Ra₅Sb₂O₂ in P4/mmm, #123 was studied in r²SCAN+rVV10, where its net magnetic moment μ equals 0.00 μ_B/atom.
Pd₂Se₃ in Pmmn, #59 was studied in r²SCAN, where its net magnetic moment μ equals 0.00 μ_B/atom.
2H-silver aluminum oxide was studied in r²SCAN, where its net magnetic moment μ equals 0.00 μ_B/atom.
Within r²SCAN, Zn₂AsI in I4̄2d, #122 is found to have a net magnetic moment μ of 0.00 μ_B/atom.